We ran TASK on interstitial H near the interface of nitrided SiO2 on 4H-SiC(11-20) (amorphous SiO2 layer, 1.5 Å away from interface 2, bonded to 1 nitrogen when the charge is +1 and to 1 silicon when it is -1) (remark: one site in one model; one charge is only metastable; the defect moves or rebonds away from this site; its depth differs with its charge; the same calculation in HSE06 missed its lab check) and found that its transition level above valence band of 4H-SiC (+1/0) is 3.09 eV.